Crystal	Space group	System	Method	Remark	ΔEf [eV]
Ba2YTi3O8	P4/mmm	neutral titanium vacancy defect (Vac_Ti) (5-fold site), 28-atom supercell, referenced to the pure elements	DFT (PBEsol)	doubtful: it includes the strain energy of another functional's geometry	2.5